Calculated properties

solid Fe(C11H11ClSi) (C11H11ClSi has SMILES C[Si](Cl)(c1ccc[cH-]1)c1ccc[cH-]1) (molecular crystal, space group Cc, 2 formula units per primitive cell) was studied in r2SCAN-D4//rev-vdW-DF2 (remark: the same calculation in rev-vdW-DF2 missed its lab check on differences between like compounds; melting and decomposition are ignored; this method overstates metal-organics' vapor pressures, on average over tenfold), where its log₁₀[p_vap(25 °C)/Pa] equals 0.3, its log₁₀[p_vap(50 °C)/Pa] equals 1.5, its log₁₀[p_vap(100 °C)/Pa] equals 3.3, its log₁₀[p_vap(150 °C)/Pa] equals 4.6 and its T_sub(P_vap = 1 Torr) equals 340 K. solid Ba(C5Me5)2(C4H13N3) (C4H13N3 has SMILES NCCNCCN) (molecular crystal, space group C2/c, 4 formula units per primitive cell, an ordered model of a disordered crystal) was studied in rev-vdW-DF2 (remark: this method missed its lab check on differences between like compounds; melting and decomposition are ignored; this method overstates metal-organics' vapor pressures, on average over tenfold; a very soft mode may overstate the entropy and pressure; this functional's sublimation energies depend on the pseudopotentials), where its log₁₀[p_vap(25 °C)/Pa] equals -11.5, its log₁₀[p_vap(225 °C)/Pa] equals 0.3, its log₁₀[p_vap(275 °C)/Pa] equals 1.9, its log₁₀[p_vap(325 °C)/Pa] equals 3.2 and its T_sub(P_vap = 1 Torr) equals 556 K. solid Pb(C9H16NS2)2 (C9H16NS2 has SMILES CCN(C(=S)[S-])C1CCCCC1) (molecular crystal, space group P-1, 2 formula units per primitive cell) was studied in r2SCAN-D4//rev-vdW-DF2 (remark: the same calculation in rev-vdW-DF2 missed its lab check on differences between like compounds; melting and decomposition are ignored; this method overstates metal-organics' vapor pressures, on average over tenfold), where its log₁₀[p_vap(25 °C)/Pa] equals -11.2, its log₁₀[p_vap(275 °C)/Pa] equals 2.6, its log₁₀[p_vap(325 °C)/Pa] equals 4.0, its log₁₀[p_vap(375 °C)/Pa] equals 5.1 and its T_sub(P_vap = 1 Torr) equals 531 K. Within rev-vdW-DF2, solid Cr(C6H5Cl)(CO)3 (C6H5Cl has SMILES Clc1ccccc1) (molecular crystal, space group P212121, 4 formula units per primitive cell) (remark: this method missed its lab check on differences between like compounds; melting and decomposition are ignored; this method overstates metal-organics' vapor pressures, on average over tenfold; this functional's sublimation energies depend on the pseudopotentials) is found to have a log₁₀[p_vap(25 °C)/Pa] of -1.6, a log₁₀[p_vap(50 °C)/Pa] of -0.2, a log₁₀[p_vap(100 °C)/Pa] of 1.9, a log₁₀[p_vap(150 °C)/Pa] of 3.6 and a T_sub(P_vap = 1 Torr) of 379 K. Within r2SCAN+rVV10//rev-vdW-DF2, bulk solid Fe(C11H16N)2 (molecular crystal, space group P21212, 2 formula units per primitive cell) (remark: the same calculation in rev-vdW-DF2 missed its lab check on differences between like compounds; melting and decomposition are ignored) is found to have a log₁₀[p_vap(25 °C)/Pa] of -7.0, a log₁₀[p_vap(150 °C)/Pa] of 0.1, a log₁₀[p_vap(200 °C)/Pa] of 1.8, a log₁₀[p_vap(250 °C)/Pa] of 3.2 and a T_sub(P_vap = 1 Torr) of 483 K. bulk solid Bi(O2CCF3)3 (molecules joined by long bonds, space group P21/c, 4 formula units per primitive cell) was studied in r2SCAN+rVV10//rev-vdW-DF2 (remark: the same calculation in rev-vdW-DF2 missed its lab check on differences between like compounds; melting and decomposition are ignored; a very soft mode may overstate the entropy and pressure), where its log₁₀[p_vap(25 °C)/Pa] equals -13.4, its log₁₀[p_vap(175 °C)/Pa] equals -2.8, its log₁₀[p_vap(225 °C)/Pa] equals -0.8, its log₁₀[p_vap(275 °C)/Pa] equals 0.9 and its T_sub(P_vap = 1 Torr) equals 591 K. Within rev-vdW-DF2, solid FeMn2(CO)14 (molecular crystal, space group C2/m, 2 formula units per primitive cell) (remark: this method missed its lab check on differences between like compounds; melting and decomposition are ignored; this method overstates metal-organics' vapor pressures, on average over tenfold; this functional's sublimation energies depend on the pseudopotentials) is found to have a log₁₀[p_vap(25 °C)/Pa] of -0.7, a log₁₀[p_vap(75 °C)/Pa] of 1.9, a log₁₀[p_vap(125 °C)/Pa] of 3.8 and a T_sub(P_vap = 1 Torr) of 354 K. Within PBE0-D4//rev-vdW-DF2, solid C9H20BN (SMILES [BH3-][N+]12CCCCC1CCCC2) (molecular crystal, space group Pnma, 4 formula units per primitive cell) (remark: the same calculation in rev-vdW-DF2 missed its lab check on differences between like compounds; melting and decomposition are ignored) is found to have a log₁₀[p_vap(25 °C)/Pa] of 1.2, a log₁₀[p_vap(50 °C)/Pa] of 2.3, a log₁₀[p_vap(100 °C)/Pa] of 4.0, a log₁₀[p_vap(150 °C)/Pa] of 5.3 and a T_sub(P_vap = 1 Torr) of 319 K. solid Au2(C10H17N2)2 (C10H17N2 has SMILES CC1(C)CC2CC(C)(C)[N-]C2=N1) (molecular crystal, space group Pbca, 4 formula units per primitive cell) was studied in rev-vdW-DF2 (remark: this method missed its lab check on differences between like compounds; melting and decomposition are ignored; this method overstates metal-organics' vapor pressures, on average over tenfold; this functional's sublimation energies depend on the pseudopotentials), where its log₁₀[p_vap(25 °C)/Pa] equals -10.8, its log₁₀[p_vap(250 °C)/Pa] equals 1.0, its log₁₀[p_vap(300 °C)/Pa] equals 2.3, its log₁₀[p_vap(350 °C)/Pa] equals 3.5 and its T_sub(P_vap = 1 Torr) equals 564 K. solid Cr(C7H8)(C7H5N) (C7H8 has SMILES Cc1ccccc1, C7H5N has SMILES N#Cc1ccccc1) (molecular crystal, space group Pbca, 8 formula units per primitive cell) was studied in r2SCAN-D4//rev-vdW-DF2 (remark: the same calculation in rev-vdW-DF2 missed its lab check on differences between like compounds; melting and decomposition are ignored; this method overstates metal-organics' vapor pressures, on average over tenfold), where its log₁₀[p_vap(25 °C)/Pa] equals -1.5, its log₁₀[p_vap(75 °C)/Pa] equals 1.0, its log₁₀[p_vap(125 °C)/Pa] equals 2.8, its log₁₀[p_vap(175 °C)/Pa] equals 4.2 and its T_sub(P_vap = 1 Torr) equals 378 K. solid Co(tBu-amd)2 (molecular crystal, space group Aea2, 2 formula units per primitive cell) was studied in rev-vdW-DF2 (remark: this method missed its lab check on differences between like compounds; melting and decomposition are ignored; this method overstates metal-organics' vapor pressures, on average over tenfold; a very soft mode may overstate the entropy and pressure; this functional's sublimation energies depend on the pseudopotentials), where its log₁₀[p_vap(25 °C)/Pa] equals -1.7, its log₁₀[p_vap(50 °C)/Pa] equals 0.0, its log₁₀[p_vap(100 °C)/Pa] equals 2.6 and its log₁₀[p_vap(150 °C)/Pa] equals 4.6. solid Ti(C18H15As)2Cl4 (C18H15As has SMILES c1ccc([As](c2ccccc2)c2ccccc2)cc1) (molecular crystal, space group P-1, 1 formula unit per primitive cell, an ordered model of a disordered crystal) was studied in PBE0-D4//rev-vdW-DF2 (remark: the same calculation in rev-vdW-DF2 missed its lab check on differences between like compounds; melting and decomposition are ignored; this method overstates metal-organics' vapor pressures, on average over tenfold; a very soft mode may overstate the entropy and pressure), where its log₁₀[p_vap(25 °C)/Pa] equals -17.9, its log₁₀[p_vap(300 °C)/Pa] equals 1.7, its log₁₀[p_vap(350 °C)/Pa] equals 3.4, its log₁₀[p_vap(400 °C)/Pa] equals 4.8 and its T_sub(P_vap = 1 Torr) equals 584 K.